formula, space group, theory, elastic Debye temperature [K]
orthorhombic YNi4Ga, Cmmm, HSE, 398.1
rhombohedral Ga2AlBSb4, R3m, GGA-PBEsol, 282.1
tetragonal BePbSb2, I-42d, GGA-PBEsol, 204.4
tetragonal MgAl2Te4, I-4, N12, 198.0
Ti6N, Cmmm, GGA-PBEsol, 550.6
monoclinic ordered Sc0.4In0.2Ga0.4N, C2/m, GGA-PBEsol, 634.9
tetragonal SrMgLaIn, P4mm, HSE, 202.9
monoclinic ordered Ga0.25Al0.75P0.75Sb0.25, Cm, PET-OMat-S (machine-learned potential), 399.3